DFT results

When Zr2CoNiSi2 (C2/m) (+1.5% uniaxial strain along [100]) is calculated with HSE12s, the density of states within about 0.2 eV of the Fermi level is 0.372 states/eV per atom, the energy relative to the unstrained cell is 2.928 meV/atom and the uniaxial stress, positive in tension is 4.256 GPa.
We ran PBEsol on Rh5Sn3 (Cmmm) (-3.6% biaxial strain in the (001) plane, other dimensions held) and found that its density of states within about 0.2 eV of the Fermi level is 0.557 states/eV per atom, its energy relative to the unstrained cell is 64.28 meV/atom and its mean in-plane stress, positive in tension is -19.75 GPa.
We ran OFR2 on scandium silver silicide (ScAgSi2) (P4/nmm, tetragonal) and found that its density of states within about 0.2 eV of the Fermi level is 0.452 states/eV per atom.
When the Mn-Ni compound Mn3Ni5 (Cmmm, orthorhombic) (under uniaxial strain of +1% in the [010] direction) is calculated with PBEsol, the density of states within about 0.2 eV of the Fermi level is 0.831 states/eV per atom, the spin polarisation near the Fermi level is 17.51 %, the largest spin moment on one atom is 3.299 μB, the energy relative to the unstrained cell is 0.323 meV/atom and the uniaxial stress, positive in tension is 1.151 GPa.
We ran r²SCAN on Sr2Pd2Ag (Immm) and found that its density of states within about 0.2 eV of the Fermi level is 0.307 states/eV per atom, its shear modulus (Hill average) is 22.51 GPa, its Young's modulus (Hill average) is 59.92 GPa, its Poisson's ratio (Hill average) is 0.331, its longitudinal speed of sound in a polycrystal is 3.636 km/s and its transverse speed of sound in a polycrystal is 1.827 km/s.
When nickel tungsten arsenide (NiWAs2) (P6_3/mmc, hexagonal) is calculated with PBEsol, the density of states within about 0.2 eV of the Fermi level is 0.322 states/eV per atom, the shear modulus (Hill average) is 92.44 GPa, the Young's modulus (Hill average) is 237.2 GPa, the elastic constant C11 is 263.2 GPa, the elastic constant C12 is 122.5 GPa and the elastic constant C13 is 142.5 GPa.
When the Ir-Ag compound IrAg7 (Fm-3m, cubic) (pressurized to 6 GPa) is calculated with HSE06, the density of states within about 0.2 eV of the Fermi level is 0.311 states/eV per atom.
When Sr2Cu2SiGe5 (Amm2) is calculated with r²SCAN, the density of states within about 0.2 eV of the Fermi level is 0.194 states/eV per atom.
When Sc2ZrIn (P4/mmm) is calculated with r²SCAN, the density of states within about 0.2 eV of the Fermi level is 0.846 states/eV per atom, the mean Fermi velocity is 3.327 10⁵ m/s, the shear modulus (Hill average) is 45.21 GPa, the Young's modulus (Hill average) is 113.1 GPa, the elastic constant C11 is 134.9 GPa and the elastic constant C12 is 28.21 GPa.
We ran LDA+U on a two-dimensional crystal of tungsten rhenium oxide (WReO6) and found that its density of states within about 0.2 eV of the Fermi level is 0.331 states/eV per atom.
We ran HSE06 on YPd4Cu2Si (R-3m) (-1.5% biaxial strain in the (0001) plane) and found that its density of states within about 0.2 eV of the Fermi level is 0.359 states/eV per atom, its energy relative to the unstrained cell is 4.649 meV/atom and its mean in-plane stress, positive in tension is -3.402 GPa.
We ran HSE12s on the Mg-Ag-Al compound MgAg5Al4 (P4/mmm, tetragonal) and found that its density of states within about 0.2 eV of the Fermi level is 0.202 states/eV per atom.